- Pb2CrO5 (space group C2/m): r²SCAN (remark: or more) hole mass in the heaviest direction 50 mₑ